Calculated properties

When F on O's site next to a vacancy of Si in HfSiO4 in I41/amd (charge -3, Cs symmetry) is calculated with HSE06 at r²SCAN's lattice, the minimum F-Hf bond distance at the defect site is 2.026 Å.